1. α-Ta5Si3 in I4/mcm, r2SCAN structure: PBEsol a-axis ρ₀λ figure of merit in the constant-mean-free-path approximation 18.0 ×10⁻¹⁶ Ω m², ρ₀λ product along c (constant mean free path approximation) 15.6 ×10⁻¹⁶ Ω m², resistivity-mean free path product ρλ in the constant-λ approximation (from the orientationally averaged conductivity) 17.1 ×10⁻¹⁶ Ω m²
2. Li5Tl2 in R-3m, r2SCAN structure: LAK a-axis ρ₀λ figure of merit in the constant-mean-free-path approximation 12.6 ×10⁻¹⁶ Ω m², ρ₀λ product along c (constant mean free path approximation) 12.4 ×10⁻¹⁶ Ω m², resistivity-mean free path product ρλ in the constant-λ approximation (from the orientationally averaged conductivity) 12.5 ×10⁻¹⁶ Ω m²